First-principles data

Task: estimate the RPBE//rev-vdW-DF2 result for Ti(CH3CH(CH3)O)3(NH2) adsorbed on N/Ti-terminated TiN(100) (remark: the same calculation in rev-vdW-DF2 missed its lab check).
Answer: formation energy referenced to solid Ti and gas-phase CH4, H2O, NH3 and H2 3.88 eV

Q: What does r2SCAN-D4//ωB97X-D3(BJ) give for the gas-phase dissociation SnCl2(OH2) → SnCl(OH2) + Cl (remark: not checked against measurements)?
A: The bond dissociation energy D_0 is 4.20 eV.

Q: What does r2SCAN+rVV10 give for one N2 molecule in amorphous SiOCN with 11% H (modelled as Si40O40N18C10H14) (at one cell's bottleneck, in a ring of 7 Si, 2 N and 5 O atoms, centred 1.76 Å from the nearest atom of the undisturbed glass, closest contact N to O 2.38 Å) (remark: the glass is a bond-switching model; for the intact gas, which may also react with the glass)?
A: The hop length is 8.7 Å, the largest shift in position of a glass atom from before to after the hop is 0.2 Å, the activation energy for that single hop out of the shallower well (coarser computational settings) is 2.41 eV and the barrier height of that single hop above the lower of its two minima, at coarser numerical settings is 2.41 eV.

Q: What does HSE06 on r2SCAN geometries give for the 28 In atoms in amorphous In-Ga-Zn oxide (In:Ga:Zn = 2:1:2) (defect-free, quenched sample 1) (remark: such values missed their lab check, which had only other elements; a learned potential made the glass)?
A: The mean abs(C_Q) of In-115 over all sites is 220 MHz, the mean absolute ¹¹⁵In C_Q of the 16 InO5 sites is 223 MHz and the mean absolute ¹¹⁵In C_Q of the 9 InO6 sites is 214 MHz.

Q: What does r2SCAN + Landauer transport give for the Σ11 (995)/(-3 -3 13)[1-10] asymmetric tilt grain boundary in fcc Ir (remark: this method missed its lab check)?
A: The ASR (area-specific resistance) is 0.526 fΩ m², the R̄ (incident from (995) grain) is 49.9 %, the R̄ (incident from (-3 -3 13) grain) is 52.3 % and the Landauer conductance per unit area is 0.9720 ×10¹⁵ S/m².

Task: estimate the r2SCAN result for a Ga atom (bonded to 4 O; 2.72 Å from the defect) at interstitial H (charge -1; as H on metal; nearest metals Zn at 1.6 Å, Ga at 1.8 Å, Ga at 2.7 Å, In at 3.1 Å and Ga at 3.3 Å) in amorphous InGaZnO4 (remark: such values missed their lab check; a learned potential made the glass; usually not the lowest form at this charge; the sign means little, as η is near 1).
Answer: ⁷¹Ga quadrupole coupling constant (C_Q) -8.9 MHz and EFG asymmetry parameter η 0.95

Task: estimate the r2SCAN result for monoclinic P21/c Hf0.5Zr0.5O2 with 6.25% cation-site Sb doping and 1.56% of O sites vacant for charge compensation (unstressed, disorder represented by a single Hf15Zr15Sb2O63 quasirandom cell).
Answer: one third of the trace of the static dielectric tensor at fixed strain 19.9, smallest principal static relative permittivity, strain-clamped 17.0, middle eigenvalue of the static dielectric tensor at fixed strain 20.8 and largest principal static εr at constant strain 22.0

Q: What does HSE06 give for Si dangling bond back-bonded to two Si and one O near the interface of the HfO2/SiO2/Si(001) stack (0.6 Å into the Si from interface 1, the upper (001) face of Si against SiO2, total charge -1, reaction: Si-H + H in a bond of the channel → bare Si + H2) (remark: one path at one site in one model; the bonds that change differ from those named; an end point may not be fully relaxed; this method missed its lab check)?
A: The reaction energy ΔEr (EFS − EIS) is -1.05 eV.

Q: What does B2GP-PLYP-D3(BJ)//ωB97X-D3(BJ) give for dissociative ionization of gaseous C2F4 into C2F3 + F⁺ + 2 e⁻ by electron impact (parent molecule: tetrafluoroethylene) (remark: this method's mean absolute error is over its lab check's limit)?
A: The thermodynamic threshold energy at 0 K is 22.74 eV.

Task: estimate the transition-state theory on r2SCAN+rVV10 result for the reaction O-H* + Ru(tmm)(CO)3 → O-Ru(CO)3(tmm·H)* (Ru(tmm)(CO)3 = tricarbonyl(trimethylenemethane)ruthenium) at a full inhibitor layer of 3-hexyne (bound by hexyne + H* → C6H11*; 2.7 per nm²) on amorphous TiO2 with 4.1×10¹⁴ OH/cm² (lateral cell area 1.46 nm², under 10 Pa of gas) (remark: not checked against measurements; one patch of a glass that a learned potential made; with estimated vibrations).
Answer: Arrhenius parameter Ea for the rate constant from the adsorbed state at 250 °C 1.99 eV, log10 of the prefactor of the reaction from the adsorbed state in s⁻¹ at 250 °C 12.7, log10 of the rate constant from the adsorbed state in s⁻¹ at 250 °C -6.4, base-10 logarithm of the reverse rate coefficient in s⁻¹ at 250 °C 3.8 and log10 of the forward rate per site in s⁻¹ at 250 °C, ignoring the reverse reaction -16.2

Task: estimate the r2SCAN+rVV10 result for the reaction N-HfCl(NH2)2* + NH3 → N-Hf(NH2)3* + HCl (co-reactant's ligand exchange; following N-H* + HfCl4 → N-HfCl3* + HCl and then N-HfCl3* + NH3 → N-HfCl2(NH2)* + HCl and then N-HfCl2(NH2)* + NH3 → N-HfCl(NH2)2* + HCl; the grafted Hf is bonded to one N and three NH2 of the surface) on β-Si3N4(0001) surface with 6.0 NH2/nm² and 6.0 NH/nm² (cell cross-section 1.50 nm² parallel to the surface).
Answer: bond distance of the new Hf-N bond in the product state 2.11 Å

Task: estimate the r2SCAN+rVV10 on r2SCAN geometries result for cleavage along a (111) plane doped with Ti at Cu sites in Cu in Fm-3m (titanium sheet concentration 4.52/nm², equivalent to 1 in every 4 primitive planar cells, neutral supercell, split at an interlayer distance of 2.06 Å) (remark: the same calculation in r2SCAN missed its lab check).
Answer: segregation energy per Ti atom from the bulk to the relaxed fracture surface (negative for an embrittler) -0.14 eV and relative change in relaxed work of separation with respect to the pure crystal -2.8 %